DFT results

With r²SCAN+rVV10, we obtain for the (101) orthorhombic Ag2Se surface an ionisation energy of 5.43 eV.

Calculations on Au2Cd3 (P-3m1) with r2SCAN yield an enthalpy of formation of -0.22 eV atom⁻¹.

With r2SCAN, we obtain for ordered IrBr0.5Cl2.5 (Cm) a magnetic moment per atom of 0.00 μ_B/atom.

Calculations on the (010) surface of Sc4Sb3Se (Cmmm) with r2SCAN yield a γ_surf of 0.56 J m⁻².

Calculations on TiNb3O6 (R-3) with r²SCAN+U yield a magnetic moment per atom of 0.00 μ_B/atom.

Calculations on Sc3SbTe2 (C2/c) with r2SCAN yield a mean atomic volume of 25.5 Å3/atom.

With r²SCAN+U, we obtain for Ba2CaCoCr2F14 (C2/c) (remark: the magnetic order is undecided) a magnetic moment per atom of 0.15 μ_B/atom.

Calculations on Sb3Se2 (R-3m) with r²SCAN+rVV10 yield an enthalpy of formation of -0.12 eV atom⁻¹.